## cubic GaTi6Sb (Pm-3, #200)
r2SCAN meta-GGA results
bulk modulus: 117 GPa

## orthorhombic TlHg2Sr3 (Cmmm, #65)
r²SCAN+rVV10 results
calculated band gap: 0.00 eV

## orthorhombic GaZn2O2N (Cmc2_1, #36)
r2SCAN meta-GGA results
depth of the self-trapped hole's level: 0.45 eV
hole self-trapping energy: 0.076 eV

## cubic InRu4Hf3 (Im-3m, #229), (110) surface
the study of adsorption in HSE06 (starting from r²SCAN's structures) results
adsorption energy of CO by HSE06: -2.676 eV

## monoclinic ZnCu2SiTe2S2 (C2, #5)
r2SCAN meta-GGA results
shear modulus: 30 GPa
Young's modulus: 79 GPa

## RaSrAuSi3 (Fmmm), (012) surface
r2SCAN meta-GGA results
work function: 3.04 eV

## MgIn2N2 (R-3m), interstitial Cu
a hydrogen-like model (on r²SCAN's band mass) results
remark: a hydrogen-like estimate
defect's donor level, below the conduction-band bottom: 0.00 eV
defect's deepest level, from the nearer band edge: 0.00 eV

## PbZn15Ta8N24 (P1)
HSE06 hybrid DFT results
calculated band gap with spin-orbit coupling: 2.29 eV
density: 7.88 g/cm³
energy above competing phases: 57 meV/atom

## monoclinic IrGa4Mg3Ag8F28 (Pm, #6)
HSEsol results
largest atomic moment: 0.11 μB
magnetisation: 0.02 T

## monoclinic HgAg2GeTe3Se (Cm, #8)
r²SCAN+rVV10 results
formation energy: -0.12 eV/atom

## trigonal AlSiTe3 (P-31m, #162)
HSE06 hybrid DFT results
calculated band gap: 1.72 eV

## orthorhombic Ni6MoHf (Pmm2, #25)
r2SCAN meta-GGA results
bulk modulus: 224 GPa